Relaxed structures from a DFT study of Bi on Si's site next to a vacancy of Si in Si (Fd-3m)

They can include metastable forms and reference structures, such as a clean host or a free molecule. Learned potentials proposed many of the starting structures, and made any amorphous part.

A periodic cell (BiSi254, charge +1, net moment 2 μB), relaxed in HSE06:
255
Lattice="-10.8781 10.8781 10.8781 10.8781 -10.8781 10.8781 10.8781 10.8781 -10.8781" pbc="T T T"
Si 9.518 9.518 -9.519
Si 10.879 8.16 -8.161
Si 9.522 6.804 -6.798
Si 9.509 12.239 -6.808
Si 10.863 10.877 -5.454
Si 10.879 5.439 -5.44
Si 5.439 5.457 -5.426
Si 8.152 8.159 -5.445
Si 13.595 8.157 -5.442
Si 8.155 13.597 -5.441
Si 4.09 4.08 -4.078
Si 9.523 4.083 -4.073
Si 6.801 6.809 -4.069
Si 12.238 6.799 -4.08
Si 4.078 9.521 -4.078
Si 9.508 9.52 -4.089
Si 6.795 12.239 -4.082
Si 5.442 2.719 -2.714
Si 10.88 2.719 -2.716
Si 8.159 5.44 -2.717
Si 13.593 5.433 -2.723
Si 5.437 8.164 -2.715
Si 10.863 8.153 -2.734
Si 2.718 10.88 -2.72
Si 8.153 10.877 -2.724
Si 5.438 13.598 -2.721
Si 2.719 16.314 -2.72
Si 4.081 1.36 -1.356
Si 9.52 1.361 -1.356
Si 14.961 1.359 -1.358
Si 1.365 4.072 -1.361
Si 6.801 4.081 -1.356
Si 12.24 4.078 -1.357
Si 4.081 6.797 -1.361
Si 9.519 6.8 -1.358
Si 14.954 6.794 -1.358
Si 1.361 9.518 -1.36
Si 6.797 9.522 -1.358
Si 12.223 9.52 -1.383
Si 4.078 12.239 -1.36
Si 9.509 12.244 -1.37
Si 4.077 17.675 -1.359
Si 1.358 20.394 -1.358
Si 0 -0.001 0
Si 5.438 0 0.003
Si 10.879 0.001 0.003
Si 2.722 2.717 0.003
Si 8.16 2.72 0.001
Si 13.599 2.717 0.001
Si 0.008 5.429 0.003
Si 5.439 5.438 0.001
Si 10.882 5.442 -0.002
Si 2.719 8.156 -0.002
Si 8.154 8.156 -0.002
Si 13.571 8.162 -0.04
Si 0.003 10.875 0.003
Si 5.436 10.878 0
Si 10.86 10.868 -0.02
Si 2.719 13.598 -0.001
Si 8.153 13.597 -0.003
Si 5.437 16.316 0
Si 2.717 19.033 0.001
Si 9.517 -1.357 1.361
Si 14.956 -1.358 1.361
Si 1.361 1.357 1.359
Si 6.799 1.361 1.361
Si 12.237 1.36 1.362
Si 17.675 1.359 1.356
Si -1.358 4.074 1.358
Si 4.08 4.079 1.361
Si 9.52 4.08 1.362
Si 14.958 4.077 1.359
Si 1.362 6.798 1.36
Si 6.798 6.797 1.362
Si 12.253 6.808 1.354
Si -1.356 9.52 1.366
Si 4.079 9.515 1.36
Si 9.511 9.519 1.356
Si 1.361 12.238 1.36
Si 6.795 12.238 1.358
Si 4.078 14.957 1.359
Si 1.356 17.673 1.36
Si 10.876 -2.716 2.722
Si 16.316 -2.717 2.718
Si 2.721 -0.002 2.719
Si 8.159 0.002 2.721
Si 13.593 0.001 2.724
Si 19.032 -0.001 2.714
Si 0.001 2.717 2.72
Si 5.44 2.72 2.72
Si 10.878 2.72 2.722
Si 16.316 2.717 2.718
Si -2.717 5.433 2.724
Si 2.72 5.439 2.719
Si 8.158 5.436 2.72
Si 13.603 5.443 2.714
Si 0.003 8.157 2.722
Si 5.438 8.155 2.721
Si 10.871 8.15 2.701
Si 2.72 10.876 2.718
Si 8.152 10.875 2.716
Si 0.004 13.599 2.721
Si 5.436 13.595 2.717
Si -2.715 16.325 2.719
Si 2.719 16.318 2.718
Si -2.688 10.883 2.754
Si 9.519 -4.079 4.078
Si 14.957 -4.073 4.081
Si 1.359 -1.359 4.077
Si 6.798 -1.36 4.078
Si 12.229 -1.358 4.088
Si 17.673 -1.357 4.076
Si 4.078 1.36 4.077
Si 9.515 1.36 4.084
Si 14.955 1.36 4.08
Si 1.359 4.081 4.076
Si 6.798 4.077 4.083
Si 12.24 4.082 4.077
Si 17.673 4.078 4.077
Si -1.359 6.799 4.078
Si 4.079 6.795 4.083
Si 9.519 6.795 4.079
Si -4.057 9.52 4.093
Si 1.362 9.519 4.08
Si 6.797 9.515 4.08
Si 12.263 9.477 4.054
Si -1.335 12.245 4.102
Si 4.079 12.236 4.078
Si 9.518 12.23 4.07
Si -4.066 14.989 4.104
Si 1.363 14.96 4.08
Si 6.8 14.95 4.073
Si 10.877 -5.438 5.44
Si 8.155 -2.72 5.44
Si 13.595 -2.716 5.44
Si 5.435 -0.003 5.436
Si 16.314 0.001 5.438
Si 2.717 2.721 5.434
Si 8.155 2.717 5.445
Si 13.595 2.72 5.439
Si 0 5.439 5.438
Si 5.438 5.433 5.444
Si 10.879 5.437 5.438
Si 2.721 8.16 5.438
Si 8.158 8.154 5.436
Si 5.439 10.877 5.439
Si -2.713 13.603 5.445
Si 2.719 13.595 5.438
Si 5.435 16.307 5.431
Si 10.863 0.001 5.453
Si -2.705 8.153 5.454
Si -5.42 10.868 5.457
Si 0.015 10.877 5.454
Si 6.802 -4.096 6.785
Si 12.239 -4.079 6.797
Si 4.073 -1.358 6.795
Si 9.498 -1.365 6.819
Si 1.336 1.367 6.773
Si 6.788 1.354 6.803
Si 12.233 1.36 6.802
Si -1.366 4.083 6.794
Si 4.074 4.071 6.807
Si 9.516 4.077 6.801
Si 14.955 4.08 6.797
Si -4.082 6.8 6.798
Si 1.359 6.804 6.795
Si 6.798 6.795 6.801
Si 12.238 6.795 6.798
Si -6.795 9.519 6.806
Si -1.35 9.52 6.809
Si 4.08 9.518 6.799
Si 9.531 9.508 6.785
Si -4.07 12.244 6.808
Si 1.369 12.239 6.808
Si 6.801 12.235 6.796
Si 4.081 14.952 6.796
Si 5.423 -2.746 8.139
Si 2.685 0.005 8.126
Si 8.169 10.878 8.148
Si 8.159 -5.444 8.158
Si 13.595 -5.441 8.157
Si 10.877 -2.72 8.162
Si 8.127 0.006 8.19
Si -0.007 2.724 8.152
Si 5.438 2.708 8.172
Si 10.872 2.717 8.162
Si -2.723 5.44 8.158
Si 2.719 5.447 8.154
Si 8.156 5.434 8.161
Si -5.437 8.156 8.163
Si 0.005 8.159 8.165
Si 5.441 8.159 8.157
Si 10.881 8.154 8.158
Si -8.155 10.875 8.165
Si -2.715 10.877 8.164
Si 2.725 10.877 8.163
Si 5.441 13.596 8.158
Si 6.799 -6.8 9.518
Si 9.532 -4.096 9.515
Si 6.809 -1.45 9.508
Si 3.999 1.383 9.486
Si 9.514 1.354 9.529
Si -4.083 4.081 9.516
Si 1.334 4.11 9.505
Si 6.792 4.075 9.525
Si 12.234 4.077 9.519
Si -1.37 6.809 9.516
Si 4.079 6.803 9.517
Si 9.516 6.795 9.518
Si -4.082 9.522 9.52
Si 1.362 9.521 9.522
Si 6.805 9.517 9.512
Si 8.159 -8.16 10.876
Si 5.437 -5.439 10.88
Si 8.178 -2.746 10.894
Si 8.145 2.708 10.879
Si 2.701 2.766 10.857
Si 5.44 5.446 10.877
Si 10.872 5.433 10.879
Si -0.013 5.457 10.878
Si -2.724 8.164 10.88
Si 2.721 8.161 10.879
Si 8.16 8.159 10.876
Si 5.442 10.878 10.875
Bi 5.015 -0.373 11.302
Si 6.797 -4.084 12.241
Si 1.349 1.375 12.181
Si -1.361 4.08 12.227
Si 4.08 4.088 12.237
Si 9.51 4.071 12.243
Si -4.078 6.797 12.236
Si 1.357 6.805 12.238
Si 6.8 6.803 12.238
Si -6.799 9.515 12.238
Si 6.831 1.383 12.318
Si 5.479 -2.716 13.624
Si -0.003 2.724 13.606
Si 5.46 2.766 13.616
Si -2.718 5.437 13.6
Si 2.721 5.447 13.596
Si -5.437 8.156 13.598
Si 2.644 0.131 13.673
Si 4.084 -4.07 14.942
Si 4.136 1.375 14.968
Si 1.366 4.082 14.951
Si -6.799 6.798 14.955
Si 5.44 -5.436 16.313
Si 2.737 -2.728 16.324
Si 0.017 0.007 16.3
Si -2.718 2.717 16.315
Si 2.711 2.724 16.32
Si 1.368 1.352 17.677
Si -1.357 4.074 17.673
Si 0.001 2.717 19.035
Si -1.358 1.357 20.394

A periodic cell (BiSi254, net moment 3 μB), relaxed in r2SCAN:
255
Lattice="-10.8885 10.8885 10.8885 10.8885 -10.8885 10.8885 10.8885 10.8885 -10.8885" pbc="T T T"
Si 9.528 6.807 -6.806
Si 12.248 9.526 -6.807
Si 9.518 12.25 -6.814
Si 10.874 10.887 -5.458
Si 10.888 5.444 -5.445
Si 5.442 5.458 -5.43
Si 8.16 8.166 -5.449
Si 13.609 8.165 -5.445
Si 8.162 13.611 -5.446
Si 4.084 4.091 -4.074
Si 9.529 4.086 -4.078
Si 6.805 6.813 -4.074
Si 12.249 6.805 -4.083
Si 4.081 9.529 -4.082
Si 9.518 9.529 -4.091
Si 6.802 12.251 -4.084
Si 5.445 2.723 -2.72
Si 10.89 2.723 -2.718
Si 2.721 5.448 -2.716
Si 8.167 5.446 -2.718
Si 13.609 5.433 -2.732
Si 5.442 8.172 -2.717
Si 10.876 8.165 -2.732
Si 8.164 10.89 -2.723
Si 5.442 13.615 -2.726
Si 9.528 1.362 -1.359
Si 14.974 1.361 -1.359
Si 1.369 4.074 -1.362
Si 6.806 4.084 -1.359
Si 12.251 4.085 -1.358
Si 4.084 6.808 -1.357
Si 9.529 6.808 -1.358
Si 14.974 6.794 -1.376
Si 1.36 9.528 -1.36
Si 6.805 9.53 -1.359
Si 12.238 9.53 -1.376
Si 4.082 12.252 -1.363
Si 6.802 14.972 -1.362
Si 4.08 17.693 -1.363
Si 5.444 0 0.001
Si 10.888 0.001 0.002
Si 16.333 -0.001 -0.001
Si 2.727 2.717 0.001
Si 8.17 2.727 0.002
Si 13.611 2.722 0.002
Si 0.012 5.43 0.002
Si 5.445 5.445 0.002
Si 10.902 5.458 0.002
Si 2.721 8.167 0.002
Si 8.166 8.167 0.002
Si -0.002 10.885 0.004
Si 5.443 10.889 0
Si 2.72 13.611 -0.002
Si 5.442 16.333 -0.001
Si 2.718 19.051 -0.001
Si 9.526 -1.359 1.362
Si 14.969 -1.36 1.363
Si 1.363 1.357 1.36
Si 6.807 1.363 1.362
Si 12.248 1.363 1.364
Si 17.691 1.361 1.358
Si -1.354 4.074 1.36
Si 4.084 4.082 1.362
Si 9.534 4.09 1.362
Si 14.974 4.085 1.359
Si 1.362 6.804 1.362
Si 6.807 6.804 1.364
Si 12.28 6.836 1.351
Si -1.363 9.525 1.364
Si 4.083 9.526 1.363
Si 9.53 9.529 1.359
Si 1.36 12.249 1.361
Si 6.805 12.247 1.359
Si 4.082 14.97 1.359
Si 1.354 17.687 1.36
Si 5.442 -2.721 2.722
Si 10.887 -2.72 2.723
Si 16.33 -2.722 2.721
Si 2.723 -0.002 2.722
Si 8.166 0.002 2.724
Si 13.606 0.001 2.726
Si 19.049 -0.001 2.716
Si 0.004 2.716 2.722
Si 5.446 2.723 2.724
Si 10.889 2.726 2.726
Si 16.33 2.722 2.721
Si -2.713 5.433 2.723
Si 2.724 5.444 2.723
Si 8.17 5.445 2.725
Si 13.618 5.457 2.714
Si 0 8.165 2.723
Si 5.445 8.163 2.726
Si 10.901 8.174 2.714
Si 2.721 10.887 2.721
Si 8.167 10.886 2.721
Si 0.001 13.61 2.723
Si 5.443 13.605 2.717
Si -2.723 16.335 2.724
Si 2.721 16.332 2.72
Si -0.001 19.054 2.72
Si -2.697 10.892 2.753
Si 9.528 -4.083 4.082
Si 14.97 -4.081 4.085
Si 6.804 -1.361 4.083
Si 12.242 -1.36 4.09
Si 17.689 -1.36 4.08
Si 4.083 1.361 4.083
Si 9.525 1.363 4.089
Si 14.968 1.362 4.084
Si 1.361 4.084 4.082
Si 6.807 4.081 4.089
Si 12.254 4.093 4.078
Si -1.362 6.805 4.083
Si 4.084 6.799 4.089
Si 9.537 6.81 4.078
Si -4.069 9.529 4.094
Si 1.362 9.526 4.085
Si 6.807 9.525 4.084
Si 4.084 12.245 4.08
Si -1.34 12.254 4.104
Si -4.08 14.994 4.104
Si 1.362 14.972 4.082
Si 6.806 14.962 4.075
Si 4.082 17.692 4.081
Si 10.888 -5.444 5.444
Si 8.165 -2.724 5.443
Si 13.609 -2.72 5.445
Si 5.44 -0.004 5.445
Si 16.33 0.001 5.444
Si 2.72 2.722 5.442
Si 13.607 2.726 5.443
Si 0 5.444 5.444
Si 10.889 5.445 5.443
Si 2.724 8.166 5.445
Si 8.17 8.163 5.443
Si -5.442 10.891 5.444
Si 5.445 10.886 5.444
Si -2.72 13.614 5.449
Si 2.721 13.605 5.44
Si 8.167 13.606 5.442
Si 5.442 16.318 5.431
Si 10.877 -0.001 5.455
Si 8.161 2.717 5.455
Si 5.443 5.434 5.454
Si -2.713 8.165 5.456
Si 0.013 10.887 5.458
Si 6.809 -4.104 6.784
Si 12.25 -4.082 6.805
Si 4.08 -1.364 6.806
Si 9.51 -1.364 6.822
Si 1.34 1.365 6.784
Si 6.795 1.351 6.817
Si 12.243 1.363 6.808
Si -1.366 4.085 6.803
Si 4.08 4.068 6.821
Si 9.526 4.082 6.807
Si 14.97 4.09 6.798
Si -4.087 6.807 6.803
Si 1.361 6.807 6.804
Si 6.807 6.8 6.807
Si 12.254 6.81 6.796
Si -6.803 9.53 6.803
Si -1.354 9.529 6.814
Si 4.085 9.526 6.806
Si 9.535 9.526 6.797
Si 6.806 12.247 6.804
Si -4.082 12.251 6.807
Si 1.369 12.25 6.814
Si 4.084 14.962 6.797
Si 5.447 -2.753 8.14
Si 2.691 0.003 8.14
Si 8.169 -5.449 8.164
Si 10.89 -2.723 8.167
Si 8.136 -0.01 8.196
Si 13.608 0.002 8.166
Si -0.005 2.725 8.163
Si 5.434 2.694 8.195
Si 10.877 2.717 8.172
Si -2.727 5.446 8.165
Si 2.72 5.446 8.167
Si 8.161 5.434 8.171
Si 13.607 5.445 8.162
Si -5.447 8.167 8.166
Si 0.004 8.166 8.172
Si 5.446 8.165 8.166
Si 10.889 8.163 8.162
Si -8.166 10.886 8.166
Si -2.722 10.89 8.169
Si 2.727 10.887 8.172
Si 8.171 10.886 8.161
Si 5.445 13.608 8.165
Si 6.806 -6.807 9.526
Si 9.548 -4.104 9.524
Si 6.809 -1.444 9.523
Si -1.363 1.363 9.526
Si 3.999 1.368 9.522
Si 9.515 1.352 9.537
Si 1.34 4.105 9.523
Si 6.795 4.072 9.537
Si 12.244 4.081 9.525
Si -1.371 6.814 9.527
Si 4.083 6.806 9.528
Si 9.525 6.8 9.525
Si -4.086 9.53 9.527
Si 1.363 9.529 9.532
Si 6.807 9.527 9.525
Si 12.248 9.525 9.526
Si -6.803 12.247 9.527
Si 2.727 -2.717 10.831
Si 8.167 -8.169 10.887
Si 5.447 -5.445 10.886
Si 8.192 -2.753 10.886
Si 0 0.003 10.886
Si -2.725 2.723 10.887
Si 2.691 2.749 10.886
Si 8.137 2.693 10.898
Si 5.44 5.444 10.892
Si 10.878 5.434 10.889
Si -0.015 5.458 10.89
Si -2.728 8.172 10.89
Si 2.723 8.166 10.89
Si 8.166 8.165 10.886
Si -10.888 10.886 10.887
Bi 4.975 -0.468 11.356
Si 6.819 -4.094 12.247
Si 1.351 1.376 12.247
Si -1.37 4.091 12.248
Si -4.088 6.808 12.249
Si 6.804 6.806 12.249
Si -6.808 9.525 12.249
Si 9.526 9.526 12.248
Si 6.81 1.367 12.333
Si 4.08 4.083 12.252
Si 9.511 4.067 12.252
Si 1.359 6.808 12.251
Si 5.5 -2.717 13.605
Si 2.729 0.056 13.603
Si -0.012 2.731 13.611
Si 5.446 2.749 13.641
Si -2.728 5.448 13.611
Si 2.72 5.446 13.612
Si 4.092 -4.053 14.941
Si 1.393 -1.352 14.94
Si 6.802 -6.804 14.969
Si -1.359 1.358 14.969
Si 4.086 1.376 14.982
Si 1.36 4.083 14.972
Si 5.442 -5.43 16.318
Si 2.73 -2.714 16.32
Si 0.015 -0.003 16.318
Si 2.721 2.731 16.344
Si 1.363 1.358 17.691
Si -1.359 4.078 17.692
Si 0.002 2.718 19.054
Si -1.361 1.359 20.414

A periodic cell (BiSi254, net moment 3 μB), relaxed in HSE06:
255
Lattice="-10.8781 10.8781 10.8781 10.8781 -10.8781 10.8781 10.8781 10.8781 -10.8781" pbc="T T T"
Si 10.878 8.158 -8.16
Si 9.519 6.801 -6.799
Si 9.509 12.239 -6.807
Si 10.864 10.877 -5.451
Si 10.878 5.44 -5.439
Si 5.437 5.452 -5.425
Si 8.153 8.159 -5.442
Si 8.154 13.599 -5.441
Si 4.08 4.086 -4.072
Si 9.52 4.082 -4.075
Si 6.799 6.807 -4.07
Si 12.238 6.799 -4.078
Si 4.078 9.52 -4.078
Si 9.511 9.52 -4.085
Si 6.796 12.239 -4.08
Si 5.44 2.721 -2.717
Si 10.88 2.721 -2.715
Si 2.719 5.443 -2.715
Si 8.16 5.441 -2.716
Si 13.597 5.431 -2.726
Si 5.438 8.164 -2.714
Si 10.87 8.158 -2.726
Si 8.156 10.88 -2.721
Si 5.437 13.602 -2.723
Si 9.519 1.361 -1.357
Si 14.959 1.36 -1.357
Si 1.367 4.071 -1.361
Si 6.8 4.08 -1.357
Si 12.24 4.082 -1.357
Si 4.08 6.801 -1.356
Si 9.52 6.801 -1.357
Si 14.96 6.792 -1.37
Si 1.36 9.519 -1.359
Si 6.799 9.521 -1.357
Si 12.23 9.522 -1.37
Si 4.078 12.24 -1.361
Si 4.076 17.676 -1.361
Si 5.439 0 0.001
Si 10.878 0.001 0.002
Si 16.317 -0.001 0
Si 2.724 2.715 0.001
Si 8.162 2.724 0.002
Si 13.598 2.72 0.002
Si 0.012 5.425 0.002
Si 5.44 5.44 0.002
Si 10.89 5.452 0.003
Si 2.719 8.16 0.002
Si 8.159 8.16 0.002
Si -0.001 10.875 0.004
Si 5.438 10.878 0
Si 2.717 13.598 -0.002
Si 2.716 19.033 -0.001
Si 9.517 -1.358 1.361
Si 14.955 -1.359 1.362
Si 1.362 1.356 1.359
Si 6.8 1.362 1.361
Si 12.237 1.362 1.362
Si 17.674 1.36 1.358
Si -1.354 4.072 1.359
Si 4.08 4.079 1.361
Si 9.524 4.086 1.361
Si 14.959 4.081 1.358
Si 1.361 6.798 1.36
Si 6.8 6.798 1.362
Si 12.264 6.825 1.354
Si -1.362 9.517 1.362
Si 4.08 9.517 1.362
Si 9.521 9.521 1.357
Si 1.36 12.238 1.36
Si 6.799 12.236 1.357
Si 4.078 14.957 1.358
Si 1.354 17.672 1.359
Si 5.437 -2.719 2.72
Si 10.878 -2.718 2.72
Si 16.315 -2.719 2.719
Si 2.72 -0.001 2.72
Si 8.158 0.002 2.721
Si 13.594 0.001 2.723
Si 19.032 -0.001 2.714
Si 0.003 2.715 2.72
Si 5.44 2.72 2.721
Si 10.878 2.723 2.723
Si 16.315 2.72 2.719
Si -2.713 5.431 2.72
Si 2.721 5.439 2.72
Si 8.162 5.44 2.723
Si 13.604 5.449 2.713
Si 0 8.158 2.72
Si 5.439 8.155 2.723
Si 10.888 8.165 2.713
Si -2.695 10.881 2.749
Si 2.719 10.877 2.719
Si 8.159 10.876 2.718
Si 0.001 13.598 2.721
Si 5.438 13.593 2.714
Si -2.72 16.32 2.721
Si 2.719 16.317 2.718
Si 9.519 -4.079 4.078
Si 14.956 -4.077 4.081
Si 1.358 -1.36 4.078
Si 6.798 -1.359 4.079
Si 12.232 -1.358 4.085
Si 17.673 -1.358 4.077
Si 4.079 1.36 4.079
Si 9.516 1.361 4.084
Si 14.954 1.362 4.08
Si 1.359 4.081 4.078
Si 6.8 4.078 4.084
Si 12.241 4.087 4.076
Si -1.362 6.8 4.079
Si 4.08 6.794 4.085
Si 9.526 6.803 4.075
Si -4.07 9.522 4.086
Si 1.361 9.518 4.08
Si 6.8 9.516 4.08
Si -1.34 12.242 4.099
Si 4.08 12.234 4.077
Si 6.799 14.949 4.071
Si -4.076 14.979 4.099
Si 1.361 14.959 4.079
Si 10.878 -5.439 5.439
Si 2.718 -2.72 5.439
Si 8.158 -2.721 5.437
Si 13.597 -2.718 5.439
Si 5.435 -0.003 5.439
Si 10.868 -0.001 5.448
Si 16.315 0.001 5.439
Si 2.717 2.72 5.437
Si 8.154 2.716 5.448
Si 13.594 2.723 5.439
Si -0.001 5.44 5.439
Si 5.437 5.43 5.448
Si 10.879 5.44 5.438
Si -2.713 8.158 5.447
Si 2.72 8.159 5.439
Si 8.162 8.156 5.438
Si -5.437 10.881 5.439
Si 5.44 10.876 5.438
Si -2.717 13.601 5.444
Si 2.719 13.593 5.436
Si 8.16 13.594 5.437
Si 5.437 16.303 5.427
Si 0.012 10.877 5.453
Si 6.802 -4.099 6.778
Si 12.239 -4.079 6.798
Si 4.077 -1.362 6.8
Si 9.504 -1.363 6.813
Si 1.339 1.364 6.778
Si 6.79 1.352 6.808
Si 12.233 1.361 6.801
Si -1.365 4.082 6.796
Si 4.076 4.066 6.813
Si 9.517 4.079 6.8
Si 14.956 4.086 6.793
Si -4.083 6.801 6.796
Si 1.359 6.801 6.798
Si 6.8 6.795 6.8
Si 12.242 6.803 6.791
Si -6.797 9.521 6.796
Si -1.354 9.52 6.806
Si 4.08 9.518 6.799
Si 9.525 9.517 6.792
Si -4.078 12.24 6.801
Si 1.367 12.239 6.808
Si 6.8 12.236 6.798
Si 4.08 14.95 6.793
Si 5.441 -2.75 8.133
Si 2.689 0.003 8.133
Si 8.161 -5.444 8.156
Si 10.879 -2.721 8.159
Si 8.134 -0.006 8.182
Si 13.596 0.002 8.158
Si -0.005 2.723 8.156
Si 5.433 2.697 8.182
Si 10.869 2.716 8.163
Si -2.724 5.441 8.157
Si 2.717 5.442 8.159
Si 8.154 5.431 8.163
Si 13.594 5.44 8.155
Si -5.441 8.16 8.158
Si 0.003 8.159 8.163
Si 5.441 8.157 8.158
Si 10.879 8.156 8.155
Si -8.158 10.876 8.158
Si -2.719 10.88 8.161
Si 2.724 10.877 8.164
Si 8.162 10.876 8.155
Si 5.44 13.596 8.157
Si 6.8 -6.801 9.517
Si 9.539 -4.099 9.515
Si 6.811 -1.44 9.506
Si -1.362 1.362 9.517
Si 3.999 1.373 9.506
Si 9.509 1.352 9.527
Si -4.082 4.08 9.517
Si 1.339 4.101 9.514
Si 6.79 4.071 9.527
Si 12.233 4.078 9.517
Si -1.369 6.807 9.518
Si 4.079 6.8 9.519
Si 9.516 6.795 9.517
Si -4.082 9.521 9.518
Si 1.362 9.52 9.522
Si 6.8 9.518 9.517
Si 12.237 9.516 9.517
Si -6.797 12.236 9.518
Si 2.725 -2.714 10.835
Si 8.16 -8.161 10.877
Si 5.441 -5.439 10.875
Si 8.184 -2.75 10.876
Si 0 0.003 10.875
Si -2.722 2.721 10.877
Si 2.689 2.746 10.875
Si 8.135 2.697 10.884
Si -5.441 5.44 10.877
Si 5.435 5.44 10.882
Si 10.869 5.43 10.879
Si -0.014 5.452 10.88
Si -2.725 8.164 10.879
Si 2.72 8.159 10.88
Si 8.159 8.157 10.876
Si -10.878 10.876 10.877
Bi 5.011 -0.427 11.305
Si 6.808 -4.087 12.235
Si 1.352 1.37 12.235
Si -1.368 4.086 12.237
Si 4.077 4.078 12.24
Si 9.504 4.066 12.241
Si -4.083 6.801 12.237
Si 1.358 6.801 12.239
Si 6.798 6.8 12.238
Si -6.801 9.517 12.237
Si 9.517 9.518 12.236
Si 6.811 1.373 12.318
Si 5.481 -2.714 13.592
Si 2.725 0.044 13.592
Si -0.009 2.727 13.598
Si 5.441 2.746 13.628
Si -2.725 5.443 13.598
Si 2.718 5.44 13.599
Si 4.085 -4.053 14.931
Si 1.386 -1.354 14.931
Si 6.795 -6.796 14.955
Si -1.358 1.357 14.955
Si 4.082 1.37 14.965
Si 1.36 4.078 14.957
Si -6.8 6.798 14.956
Si 5.436 -5.426 16.305
Si 2.726 -2.713 16.307
Si 0.013 -0.002 16.304
Si 2.719 2.727 16.326
Si 1.362 1.357 17.674
Si -1.358 4.075 17.675
Si 0.002 2.716 19.035
Si -1.359 1.358 20.395
